Relaxed structures from a DFT study of a Si dangling bond (backed by two Si and one Ge, a centre of the Pb family) near the interface of SiO2 on Si0.75Ge0.25(001) strained to Si

They can include metastable forms and reference structures, such as a clean host or a free molecule. Learned potentials proposed many of the starting structures, and made any amorphous part.

A reaction's end (Ge20H8O69SSi113), relaxed in r2SCAN:
211
Lattice="10.8886 0 0 0 10.8886 0 0.5327 0.1803 30.2467" pbc="T T T"
O 8.334 2.719 0.241
O 2.826 8.206 0.15
Si 4.422 4.119 0.631
Si 1.67 7.11 0.594
Si 3.947 9.326 0.628
Si 1.3 1.281 0.706
Si 9.157 9.111 0.742
Si 7.26 1.572 0.756
Si 9.452 3.785 0.831
Si 7.465 7.385 0.752
Si 2.826 5.42 1.836
Si 5.592 8.208 1.935
Si 2.842 0.048 1.971
Si 8.332 5.532 1.961
Si 0.108 8.211 1.964
Si 5.696 2.776 2.051
Si 8.301 10.857 2.088
Si 0.054 2.607 2.168
Si 4.226 1.413 3.322
Si 1.509 4.076 3.304
Si 4.212 6.782 3.252
Si 1.479 9.564 3.34
Si 7.01 4.16 3.393
Si 9.709 6.814 3.369
Si 6.86 9.559 3.399
Si 9.619 1.285 3.514
Si 2.878 8.18 4.647
Si 2.881 2.77 4.701
Ge 0.149 5.416 4.748
Ge 5.54 5.455 4.737
Si 8.304 8.195 4.702
Ge 5.518 0.029 4.781
Si 8.318 2.764 4.775
Ge 0.13 10.829 4.836
Ge 1.522 1.409 6.142
Si 4.193 4.088 6.149
Ge 1.54 6.842 6.12
Ge 6.95 6.851 6.137
Si 4.161 9.511 6.132
Ge 6.935 1.419 6.169
Si 9.668 4.07 6.17
Si 9.613 9.486 6.183
Si 5.548 2.764 7.54
Si 8.307 5.44 7.512
Si 2.871 5.456 7.533
Si 5.549 8.204 7.52
Si 11.006 8.16 7.521
Si 2.848 10.887 7.519
Si 8.294 10.895 7.539
Si 11.017 2.738 7.551
Si 4.182 1.394 8.866
Si 9.637 1.382 8.907
Si 1.511 4.083 8.889
Si 6.949 4.092 8.886
Si 4.207 6.841 8.9
Si 9.652 6.801 8.875
Si 1.48 9.527 8.869
Si 6.917 9.546 8.89
Si 8.297 8.172 10.216
Si 2.877 2.754 10.267
Si 8.291 2.753 10.282
Ge 5.573 5.445 10.278
Ge 11.002 5.418 10.27
Si 2.85 8.216 10.259
Ge 5.516 10.917 10.263
Ge 11.001 10.872 10.277
Si 9.607 9.489 11.63
Ge 1.529 1.379 11.672
Ge 6.874 1.427 11.694
Si 4.209 4.091 11.688
Si 9.647 4.071 11.691
Ge 1.513 6.819 11.663
Ge 6.97 6.838 11.686
Si 4.155 9.577 11.68
Si 11.025 2.722 13.033
Si 10.951 8.136 13.007
Si 5.542 8.235 12.987
Si 8.223 10.832 12.957
Si 8.327 5.437 13.085
Si 2.913 5.473 13.063
Si 2.848 10.914 13.138
Si 5.508 2.79 13.156
Si 9.585 1.295 14.236
Si 1.545 4.082 14.363
Si 4.258 6.922 14.406
Si 1.419 9.458 14.351
Si 6.891 9.521 14.388
Si 6.95 4.143 14.481
Si 9.652 6.816 14.467
Si 4.156 1.429 14.573
Si 10.858 10.769 15.6
Si 8.341 2.662 15.672
Ge 11.095 5.436 15.78
Ge 5.76 5.733 15.849
Si 2.816 8.215 15.769
Si 8.265 8.204 15.777
Si 2.977 3.017 15.929
Ge 5.619 10.926 15.851
O 0.987 0.974 16.281
Si 10.001 3.687 16.931
Si 7.296 1.164 17.137
Si 4.199 4.599 17.093
Si 1.812 6.574 17.125
Si 4.128 9.609 17.143
Si 9.379 9.731 17.099
Si 0.707 2.087 17.425
O 2.179 2.784 17.401
Ge 7.006 7.109 17.498
H 1.123 9.325 17.574
O 8.344 10.894 17.648
O 3.034 5.621 17.657
H 1.379 9.964 17.851
H 9.547 4.074 18.274
S 3.33 0.248 18.441
O 6.78 1.992 18.443
O 4.994 3.965 18.366
O 1.057 7.161 18.442
O 9.861 8.87 18.422
O 11.086 1.292 18.746
Si 5.477 8.515 18.652
Si 6.282 3.367 19.131
O 7.515 4.425 19.218
Si 10.589 7.622 19.178
O 9.602 6.332 19.253
Si 8.015 5.967 19.406
H 2.98 10.317 19.447
O 6.069 9.768 19.559
O 4.791 7.497 19.759
Si 10.872 1.242 20.341
O 5.805 3.046 20.623
O 11.03 8.128 20.65
O 9.295 1.161 20.749
O 0.643 2.581 20.924
O 0.682 10.763 20.897
O 7.735 6.33 20.978
Si 5.683 10.344 21.035
O 4.683 0.716 21.149
O 3.234 2.877 21.286
Si 4.571 7.61 21.367
Si 4.707 2.288 21.524
O 1.594 4.925 21.631
Si 10.946 9.434 21.596
O 3.037 7.218 21.688
O 7.051 10.844 21.706
Si 1.765 3.307 21.82
O 4.938 9.127 21.816
Si 8.609 0.24 21.904
O 9.38 9.708 21.912
O 5.507 6.6 22.203
Si 7.02 6.088 22.417
Si 2.325 6.043 22.542
O 7.027 4.527 22.871
O 5.208 2.537 23.045
O 0.839 9.164 22.977
O 8.788 0.981 23.321
O 1.486 2.814 23.331
O 3.464 5.228 23.351
O 1.332 6.684 23.638
O 7.69 6.962 23.605
Si 6.225 3.506 23.854
H 1.96 3.218 24.066
Si 0.673 8.066 24.153
O 10.014 7.777 24.433
O 7.221 2.568 24.71
Si 8.108 1.215 24.76
O 5.37 4.404 24.898
Si 3.931 5.128 24.884
Si 8.595 7.231 24.921
O 7.199 10.806 25.154
O 4.035 6.592 25.547
O 1.357 8.606 25.496
O 2.775 4.203 25.557
O 8.767 5.83 25.734
O 9.325 1.437 25.8
O 7.97 8.37 25.901
O 5.448 8.834 25.946
H 2.811 10.605 26.044
Si 6.894 9.558 26.152
O 0.766 2.707 26.397
Si 4.538 7.675 26.643
Si 2.135 9.447 26.637
Si 10.168 2.257 26.898
Si 2.045 3.58 26.856
O 9.368 3.634 27.229
Si 8.982 5.214 27.217
O 3.245 8.425 27.273
O 3.118 2.627 27.593
O 5.293 4.162 27.649
O 1.08 9.977 27.749
O 6.936 10.185 27.653
O 1.637 4.808 27.814
O 5.385 6.844 27.758
O 10.187 6.056 27.93
O 5.381 1.456 27.96
O 7.602 5.393 28.031
O 10.374 1.227 28.139
Si 4.578 2.828 28.251
Si 6.021 5.461 28.32
Si 6.163 0.245 28.715
Si 0.587 5.556 28.786
Si 11.04 10.784 28.799
O 9.929 9.768 29.412
O 1.387 6.761 29.506
O 5.109 10.214 29.534
H 7.715 7.334 29.563
O 7.23 0.953 29.694
O 4.44 3.122 29.84
O 10.927 4.478 29.848
O 5.778 5.375 29.928
H 2.352 2.421 29.977
O 1.008 0.33 30.095

A reaction's end (Ge20H8O69SSi113), relaxed in r2SCAN:
211
Lattice="10.8886 0 0 0 10.8886 0 0.5327 0.1803 30.2467" pbc="T T T"
O 8.337 2.704 0.243
O 2.822 8.191 0.151
Si 4.396 4.11 0.643
Si 1.662 7.098 0.593
Si 3.944 9.313 0.625
Si 1.286 1.272 0.707
Si 9.148 9.096 0.746
Si 7.256 1.561 0.753
Si 9.452 3.773 0.833
Si 7.459 7.372 0.757
Si 2.812 5.412 1.849
Si 5.588 8.198 1.938
Si 2.836 0.036 1.965
Si 5.691 2.767 2.047
Si 8.331 5.519 1.962
Si 0.104 8.2 1.964
Si 8.298 10.846 2.087
Si 0.056 2.603 2.175
Si 4.225 1.401 3.318
Si 1.507 4.067 3.318
Si 4.212 6.772 3.254
Si 1.48 9.551 3.338
Si 7.01 4.146 3.391
Si 9.71 6.801 3.37
Si 6.861 9.547 3.4
Si 9.621 1.272 3.512
Si 2.882 8.17 4.648
Si 2.888 2.758 4.704
Ge 5.545 5.444 4.737
Si 8.308 8.185 4.702
Si 8.323 2.753 4.773
Ge 0.149 5.409 4.756
Ge 0.135 10.819 4.835
Ge 5.521 10.909 4.779
Ge 1.532 1.394 6.144
Si 4.203 4.076 6.149
Ge 1.548 6.832 6.123
Ge 6.957 6.838 6.137
Si 4.17 9.498 6.13
Ge 6.943 1.407 6.168
Si 9.674 4.057 6.172
Si 9.622 9.474 6.182
Si 5.562 2.755 7.54
Si 2.882 5.446 7.533
Si 8.317 5.429 7.512
Si 5.559 8.194 7.519
Si 11.018 8.153 7.523
Si 2.864 10.872 7.519
Si 8.307 10.885 7.538
Si 0.141 2.726 7.55
Si 4.2 1.38 8.864
Si 9.654 1.369 8.907
Si 1.527 4.071 8.889
Si 6.964 4.081 8.888
Si 4.22 6.83 8.9
Si 9.665 6.79 8.873
Si 1.501 9.512 8.871
Si 6.932 9.535 8.888
Si 8.313 8.163 10.213
Si 2.898 2.74 10.263
Si 8.315 2.746 10.282
Ge 5.59 5.438 10.276
Ge 11.017 5.407 10.267
Si 2.866 8.198 10.266
Ge 5.541 10.91 10.263
Ge 11.027 10.864 10.274
Si 9.639 9.473 11.617
Ge 1.551 1.375 11.675
Ge 6.908 1.417 11.696
Si 4.236 4.072 11.682
Si 9.668 4.065 11.697
Ge 1.531 6.792 11.672
Ge 6.989 6.828 11.685
Si 4.178 9.568 11.673
Si 8.279 10.829 12.945
Si 11.056 2.727 13.042
Si 10.963 8.113 13.006
Si 5.565 8.229 12.982
Si 2.928 5.428 13.064
Si 8.347 5.433 13.09
Si 2.878 10.909 13.13
Si 5.549 2.79 13.153
Si 9.627 1.301 14.244
Si 1.442 9.444 14.324
Si 1.573 4.054 14.413
Si 4.269 6.888 14.371
Si 6.949 9.513 14.354
Si 6.983 4.145 14.501
Si 9.669 6.799 14.486
Si 4.207 1.422 14.554
Si 10.895 10.753 15.585
Si 8.39 2.667 15.694
Si 2.829 8.173 15.718
Ge 11.115 5.426 15.816
Ge 5.761 5.742 15.846
Si 8.271 8.193 15.781
Ge 5.685 10.913 15.793
Si 3.022 2.957 15.964
O 1.034 0.856 16.389
Si 10.078 3.643 16.977
Si 4.083 9.657 16.996
Si 7.314 1.168 17.127
Si 4.192 4.607 17.084
Si 9.399 9.743 17.056
Si 1.812 6.597 17.154
H 3.22 10.788 17.403
Si 0.781 2.019 17.487
O 2.3 2.618 17.465
Ge 6.927 7.193 17.497
O 8.379 10.908 17.638
O 3.022 5.618 17.667
H 9.625 4.014 18.329
O 6.766 1.997 18.426
O 4.99 3.976 18.352
O 9.998 8.955 18.369
O 1.082 7.198 18.491
Si 5.362 8.625 18.627
O 11.164 1.269 18.839
H 1.698 9.752 18.762
Si 6.288 3.389 19.103
O 7.517 4.454 19.15
O 9.56 6.399 19.167
Si 10.578 7.666 19.173
Si 7.977 6.011 19.369
O 5.944 9.917 19.491
O 4.902 7.526 19.777
S 2.558 9.596 19.777
H 2.821 10.907 19.834
Si 10.768 1.36 20.406
O 5.79 3.096 20.599
O 9.165 1.304 20.706
O 10.883 8.187 20.673
O 0.541 2.723 20.933
O 4.548 0.811 21.04
O 7.744 6.306 20.963
Si 5.591 10.461 20.982
O 0.461 10.926 21.134
O 3.174 2.987 21.229
Si 4.623 7.675 21.375
Si 4.641 2.376 21.472
O 1.562 5.028 21.647
Si 10.761 9.494 21.628
O 6.92 0.161 21.654
O 3.099 7.248 21.69
Si 8.494 0.341 21.846
Si 1.712 3.407 21.806
O 4.935 9.217 21.798
O 9.165 9.755 21.81
O 5.565 6.708 22.254
Si 7.052 6.106 22.418
Si 2.352 6.11 22.553
O 6.989 4.545 22.872
O 5.139 2.581 23
O 0.605 9.196 23.023
O 8.749 1.003 23.291
O 1.468 2.878 23.309
O 3.47 5.252 23.35
O 7.799 6.946 23.587
O 1.393 6.779 23.655
Si 6.178 3.512 23.834
H 1.959 3.259 24.045
Si 0.66 8.106 24.204
O 10.073 7.687 24.64
Si 8.075 1.214 24.737
O 7.157 2.546 24.678
O 5.341 4.39 24.907
Si 3.91 5.127 24.89
Si 8.596 7.193 24.973
O 7.188 10.789 25.131
O 2.743 4.198 25.54
O 1.424 8.733 25.462
O 4.016 6.58 25.573
O 9.29 1.451 25.775
O 8.672 5.783 25.781
O 7.935 8.352 25.903
O 5.423 8.833 25.942
Si 6.873 9.552 26.142
H 2.886 10.664 26.177
O 0.741 2.696 26.396
Si 4.531 7.669 26.656
Si 2.172 9.486 26.678
Si 2.021 3.574 26.846
Si 10.142 2.239 26.891
O 9.345 3.607 27.257
Si 8.948 5.181 27.258
O 3.243 8.414 27.299
O 3.101 2.629 27.584
O 6.917 10.193 27.637
O 5.27 4.166 27.66
O 1.618 4.806 27.8
O 5.401 6.846 27.759
O 1.086 9.967 27.781
O 10.164 6.037 27.939
O 5.361 1.458 27.97
O 10.345 1.192 28.117
O 7.589 5.353 28.106
Si 4.555 2.829 28.256
Si 6.003 5.456 28.343
Si 6.151 0.243 28.712
Si 0.574 5.544 28.785
Si 11.018 10.769 28.807
O 9.912 9.743 29.411
O 1.377 6.747 29.507
O 5.105 10.202 29.531
H 7.708 7.326 29.568
O 7.224 0.945 29.689
O 4.412 3.119 29.846
O 10.928 4.46 29.849
O 5.731 5.385 29.946
H 2.335 2.394 29.959
O 0.955 0.336 30.117

A reaction's end (Ge20H8O69SSi113), relaxed in r2SCAN:
211
Lattice="10.8886 0 0 0 10.8886 0 0.5327 0.1803 30.2467" pbc="T T T"
O 8.337 2.711 0.249
O 2.826 8.197 0.158
Si 4.418 4.113 0.635
Si 1.67 7.1 0.6
Si 3.945 9.32 0.636
Si 1.295 1.279 0.711
Si 9.155 9.105 0.746
Si 7.26 1.567 0.764
Si 9.455 3.778 0.838
Si 7.465 7.379 0.757
Si 2.826 5.413 1.845
Si 5.593 8.203 1.942
Si 2.837 0.041 1.976
Si 8.333 5.525 1.965
Si 0.107 8.204 1.966
Si 5.693 2.77 2.056
Si 8.3 10.85 2.095
Si 0.056 2.604 2.179
Si 4.225 1.405 3.328
Si 1.512 4.07 3.316
Si 4.215 6.775 3.258
Si 1.479 9.554 3.345
Si 7.011 4.153 3.396
Si 9.71 6.807 3.375
Si 6.862 9.551 3.408
Si 9.621 1.276 3.52
Si 2.885 2.762 4.711
Ge 5.544 5.448 4.743
Si 2.881 8.171 4.651
Si 8.307 8.188 4.71
Si 8.32 2.757 4.778
Ge 0.15 5.411 4.757
Ge 0.132 10.821 4.842
Ge 5.518 10.911 4.79
Ge 1.526 1.398 6.15
Ge 1.546 6.835 6.128
Ge 6.954 6.841 6.145
Si 4.162 9.499 6.138
Ge 6.939 1.412 6.175
Si 4.2 4.08 6.156
Si 9.67 4.061 6.176
Si 9.618 9.478 6.192
Si 5.556 2.758 7.549
Si 2.878 5.449 7.54
Si 8.311 5.429 7.52
Si 5.553 8.195 7.526
Si 11.013 8.153 7.53
Si 2.849 10.872 7.528
Si 8.3 10.888 7.546
Si 11.02 2.729 7.557
Si 4.19 1.378 8.864
Si 9.643 1.374 8.918
Si 1.52 4.073 8.892
Si 6.957 4.085 8.902
Si 4.213 6.833 8.91
Si 9.661 6.79 8.879
Si 1.482 9.517 8.889
Si 6.924 9.537 8.894
Si 8.305 8.163 10.216
Si 2.885 2.734 10.261
Si 8.302 2.745 10.298
Ge 5.579 5.439 10.292
Ge 11.012 5.407 10.274
Si 2.86 8.207 10.274
Ge 5.527 10.911 10.266
Ge 10.997 10.865 10.298
Si 9.595 9.479 11.646
Ge 1.541 1.372 11.681
Ge 6.883 1.415 11.707
Si 4.218 4.06 11.683
Si 9.665 4.063 11.704
Ge 1.523 6.803 11.672
Ge 6.986 6.836 11.694
Si 4.172 9.573 11.688
Si 10.956 8.129 13.006
Si 5.565 8.24 12.997
Si 8.204 10.814 12.99
Si 11.045 2.715 13.051
Si 2.918 5.427 13.054
Si 8.343 5.434 13.09
Si 2.868 10.913 13.145
Si 5.52 2.777 13.167
Si 9.604 1.271 14.233
Si 1.438 9.445 14.338
Si 1.562 4.068 14.404
Si 4.288 6.867 14.354
Si 6.971 4.131 14.482
Si 9.66 6.821 14.473
Si 6.861 9.528 14.459
Si 4.165 1.431 14.596
Si 10.903 10.766 15.597
Si 8.363 2.643 15.664
Si 2.828 8.13 15.681
Ge 11.092 5.436 15.792
Ge 5.794 5.738 15.837
Si 8.295 8.219 15.798
Si 3.004 3.001 15.978
Ge 5.552 10.93 15.955
O 1.008 0.998 16.264
Si 10.017 3.68 16.935
Si 4.239 4.617 17.1
Si 1.828 6.564 17.113
Si 4.028 9.476 17.128
Si 9.433 9.754 17.101
Si 7.319 1.17 17.156
Si 0.724 2.08 17.436
O 2.229 2.711 17.46
Ge 7.043 7.115 17.509
O 8.375 10.898 17.648
O 3.048 5.615 17.659
H 9.552 4.071 18.272
H 3.994 1.764 18.441
O 5.097 4.061 18.368
O 1.119 7.217 18.432
O 9.984 8.942 18.421
H 4.596 1.334 18.479
O 6.878 2.049 18.457
Si 5.459 8.495 18.618
S 2.687 10.346 18.582
O 11.046 1.306 18.742
H 2.107 9.15 18.786
Si 6.354 3.415 19.147
Si 10.651 7.67 19.184
O 7.595 4.455 19.279
O 9.649 6.394 19.264
Si 8.065 6.009 19.432
O 5.971 9.827 19.469
O 4.841 7.475 19.758
Si 10.852 1.29 20.342
O 5.824 3.072 20.615
O 9.276 1.216 20.749
O 11.093 8.179 20.653
O 0.638 2.641 20.881
O 0.658 10.831 20.938
O 7.77 6.38 21
Si 5.634 10.381 20.966
O 4.644 0.759 21.083
O 3.238 2.944 21.25
Si 4.588 7.632 21.356
Si 4.699 2.323 21.49
O 1.587 4.973 21.615
Si 10.935 9.482 21.601
O 7.023 10.875 21.607
O 3.052 7.246 21.675
Si 1.762 3.353 21.787
O 4.944 9.157 21.779
O 9.35 9.721 21.848
Si 8.574 0.255 21.861
O 5.521 6.636 22.215
Si 7.031 6.115 22.426
Si 2.326 6.082 22.531
O 7.023 4.547 22.864
O 5.197 2.551 23.017
O 0.79 9.22 23.003
O 8.739 0.952 23.302
O 1.482 2.841 23.291
O 3.452 5.255 23.348
O 1.332 6.733 23.618
O 7.699 6.975 23.625
Si 6.214 3.516 23.833
H 1.959 3.229 24.032
Si 0.667 8.1 24.161
O 10.019 7.787 24.471
Si 8.086 1.213 24.747
O 7.205 2.57 24.689
O 5.357 4.405 24.884
Si 3.92 5.133 24.878
Si 8.596 7.239 24.944
O 7.179 10.811 25.166
O 2.765 4.202 25.546
O 1.374 8.632 25.495
O 4.028 6.589 25.558
O 8.763 5.834 25.75
O 9.315 1.445 25.772
O 7.965 8.376 25.921
O 5.441 8.832 25.955
H 2.83 10.618 26.083
Si 6.884 9.561 26.164
O 0.76 2.7 26.387
Si 4.534 7.672 26.653
Si 2.144 9.455 26.654
Si 2.038 3.576 26.846
Si 10.159 2.251 26.882
O 9.365 3.629 27.226
Si 8.979 5.208 27.227
O 3.244 8.42 27.288
O 3.113 2.627 27.587
O 5.288 4.16 27.649
O 6.927 10.184 27.665
O 1.628 4.801 27.807
O 5.387 6.841 27.763
O 1.081 9.972 27.763
O 10.181 6.048 27.947
O 5.373 1.454 27.967
O 7.599 5.381 28.044
O 10.359 1.214 28.119
Si 4.57 2.828 28.251
Si 6.018 5.455 28.325
Si 6.156 0.245 28.725
Si 0.587 5.545 28.791
Si 11.03 10.783 28.799
O 9.921 9.765 29.416
O 1.392 6.747 29.512
O 5.103 10.214 29.544
H 7.713 7.327 29.569
O 7.224 0.953 29.702
O 4.431 3.122 29.84
O 10.934 4.463 29.854
O 5.772 5.371 29.933
H 2.354 2.417 29.983
O 0.986 0.344 30.098
